wurtzite gallium(III) nitride in P6_3mc, point defect Na_Ga, charge +1, spin 3/2, about C3v symmetry, nucleus: Ga with 4 N at 1.94 to 1.95 Å, 3.45 Å from the atom with the most spin, mean of 3 alike | PBEsol on HSE06 geometries (remark: the sign means little, as η is near 1) | CQ(⁶⁹Ga): 2.04 MHz